formula & case & theory & remark & q_Si (IAO, ground state) [e] \\
\hline
4H-SiC with SiO$_{2}$ films on its polar faces (model 2) & Si atom (bonded to 1 O at 1.63 Å and 3 C at 1.88 to 1.89 Å; 0.7 Å into the 4H-SiC from the interface at the Si face (0001) of 4H-SiC) in a stack & HSE06 & one small model of the interface & 1.30 \\
SiO2 on Si(001) under 1.5% biaxial compression & Si atom (bonded to 1 O at 1.59 Å and 2 Si at 2.29 to 2.30 Å; 0.0 Å from the defect's centre; 1.0 Å into the Si from the interface) at a Si dangling bond (backed by two Si and one O) (charge +1; 1.0 Å into the Si from the interface) in a stack & HSE06 & one small model of the interface & 0.90 \\